- S3SnTi in Pnma: r2SCAN+rVV10 distance to the next valence band 0.21 eV
- Br3NbS in C2/c: r2SCAN+rVV10 distance to the next valence band 0.06 eV
- K2RhAgH6 in P-3m1: DFT-r2SCAN distance to the next valence band 0.00 eV
- Ga2MgTe4 in I-42m: r2SCAN+rVV10 distance to the next valence band 0.00 eV